First-principles data

formula, symmetry, case, theory, remark, result
YPt2Al, No. 194, -, MACE-MPA-0 (machine-learned potential), -, bulk modulus B 117 GPa
In2Al5P3As4, No. 160, "Si(P) (next to 4 Al), site fraction 1/9", HSE12, -, calculated width of the largest electronic gap close to EF 1.584 eV; calculated HOMO-LUMO energy gap ΔEHL 0.303 eV; max. atomic spin moment ms 0.226 μ_B
LaYRh4Si4, No. 65, "Ga(Si) (site 1 of 2), site fraction 1/12", TM, -, electronic density of states near the Fermi level (within about 0.4 eV) 0.469 states/eV per atom
TaSn2, I4/mcm, "(101) surface, 4.3 Å film", rVV10, doubtful: it includes the strain energy of another functional's geometry, surface energy γ 1.01 J/m²
AlB5N6, No. 5, -, DFT-PBEsol, -, calculated min. direct gap 3.537 eV
Mn3Sn, -, "(10-10) surface slab, film thickness ~9 Å", BEEF-vdW, -, net spin moment 1.25 Bohr magnetons per atom
V7Mo, No. 166, "Ti(Mo), site fraction 1/4", MS-PBEl, -, electronic density of states near the Fermi level (within about 0.4 eV) 1.508 states/eV per atom
(100)-oriented Ta3V2C5 surface, No. 12, 17.7 Å thick, DFT-PBEsol, -, workfunction 4.26 eV
Mg5Ag4Cu, No. 123, "In(Ag) (8-fold site), site fraction 1/16", SevenNet-0 (machine-learned potential), -, energy of substitution 0.38 eV
(010)-oriented BaCaO2 surface, No. 62, 5.5 Å thick, DFT-HSE06, -, surface energy γ 0.85 J/m²
(10-10)-oriented Cu2Si surface, No. 189, 21.9 Å thick, DFT-PBEsol, -, workfunction 4.80 eV
LaTi2Ga4, -, "(100) surface slab, thickness: approx. 14 Å, indexing: ordered cell, substitution: Al for outermost Ga", DFT-HSE06, -, electronic density of states near the Fermi level (within about 0.2 eV) 0.787 states/eV per atom
(010)-oriented YO2 surface, No. 12, 5.6 Å thick, DFT-PBEsol, -, calculated min. direct gap 2.460 eV
Cu2ZnSiS4, No. 31, "Sc(Zn), site fraction 1/4", r²SCAN+rVV10, -, net magnetic moment of the simulation cell (spin only) 1 μ_B; max. atomic spin moment ms 0.514 μ_B
La2PdGe2, No. 12, -, N12, -, electronic density of states near the Fermi level (within about 0.4 eV) 0.692 states/eV per atom
(0001)-oriented D019 La3Al surface, -, 8.1 Å thick, DFT-r2SCAN, -, surface energy γ 0.87 J/m²
(001)-oriented MgSc6Ir5 surface, No. 71, 13.7 Å thick, DFT-r2SCAN, -, workfunction 3.77 eV
TiPd2, No. 139, "Ga(Pd), site fraction 1/18", DFT-PBEsol, -, electronic density of states near the Fermi level (within about 0.4 eV) 0.591 states/eV per atom
ZrTiTa2Si8, No. 38, "Si(Ta)^0, vs. pure elements, 36 atoms/cell", PET-OMat-S (machine-learned potential), -, energy of formation 3.04 eV
IrGe2, No. 12, -, DFT-r2SCAN, doubtful, electronic density of states near the Fermi level (within about 0.4 eV) 0.314 states/eV per atom
(11-20)-oriented SrSn2As2 surface, No. 166, 8.4 Å thick, HISS+SOC, -, VBM depth below vacuum 4.17 eV
RbVP2S7, No. 5, -, DFT-HSE06, -, a-axis length 8.608 Å; cell length b 9.758 Å; unit-cell parameter c 6.806 Å
cubic BaFeO3, No. 221, "Mn(Fe), site fraction 1/7", DFT-r2SCAN, "doubtful: the cells may differ in a second way, such as a distortion that only some of them made, so their differences needn't come from the stated change", electronic density of states near the Fermi level (within about 0.4 eV) 0.104 states/eV per atom; spin polarization near the Fermi level 41.03 %; max. atomic spin moment ms 3.237 μ_B
(11-20)-oriented Hf3C2 surface, No. 166, 9.8 Å thick, HISS, doubtful: it includes the strain energy of another functional's geometry, surface energy γ 3.13 J/m²
TaNi4P2, No. 136, -, DFT-PBEsol, -, V/N 11.4 Å^3/atom
MgCdHg2Te4, I-42m, "Ga substituting for Hg, 1 in 8", N12, -, calculated width of the largest electronic gap close to EF 0.204 eV; calculated HOMO-LUMO energy gap ΔEHL 0.000 eV
Pb2CdSTe2, No. 164, "Te(Cd)^0, 24 atoms per supercell", DFT-r2SCAN, doubtful, net magnetic moment of the simulation cell (spin only) 0.335 μ_B; max. atomic spin moment ms 0.104 μ_B
(100)-oriented In5P3Sb2 surface, No. 5, 9.7 Å thick, DFT-r2SCAN, -, surface energy γ 0.77 J/m²
TiNbV, No. 129, "O(i)^0, 24 atoms per supercell", TASK, -, electronic density of states near the Fermi level (within about 0.4 eV) 1.165 states/eV per atom
In3Al2P3Sb2, No. 44, -, DFT-HSE06, -, V/N 26.8 Å^3/atom
TiSi2NbC4, No. 156, "V(C)^0 (next to 3 Si and 1 Ti), vs. pure elements, 32 atoms/cell", DFT-r2SCAN, -, energy of formation 2.54 eV
Mg2Cd4S3Se3, No. 10, "Cl(Se) (next to 2 Cd and 4 Mg), site fraction 1/6", DFT-r2SCAN, -, energy of substitution -0.16 eV